Computed values

Calculations on the reaction Ni(tmeda)Cl* + Al(CH3)2Cl2* → Ni(tmeda)(CH3)Cl* + Al(CH3)Cl2* on Al-terminated Ni2Al3(10-11) (tmeda: tetramethylethylenediamine) with harmonic transition-state theory on rev-vdW-DF2 (remark: this method missed its lab check on barriers; the barrier may be far too high, as the path may not begin at the reactant's lowest pose; further bonds break past the saddle) yield a log10 of the forward reaction rate per site in s⁻¹ at unit coverages and 200 °C of -5.4, a log10 of the forward reaction rate per site in s⁻¹ at unit coverages and 300 °C of -2.4 and a log10 of the forward reaction rate per site in s⁻¹ at unit coverages and 400 °C of -0.3. Calculations on the aqueous species VO(C<sub>2</sub>H<sub>5</sub>O<sub>7</sub>P<sub>2</sub>)(OH)(H<sub>2</sub>O)<sub>2</sub>²⁻ (distorted octahedral, doublet, ligand bound by 2 phosphoryl O, protonated at alcohol O and phosphoryl O; ligand, in any protonation state: 1-hydroxyethane-1,1-diphosphonate) with B3LYP-D4/C-PCM with no outer waters yield a shortest V–O(phosphoryl) bond length of 1.976 Å, a longest V–phosphoryl O bond length of 2.008 Å, a V–O(oxo) bond distance of 1.608 Å, a length of the V–O(H) bond of 1.909 Å, a shortest V–O<sub>w</sub> bond distance of 2.133 Å and a longest V–O(H2O) bond of 2.476 Å.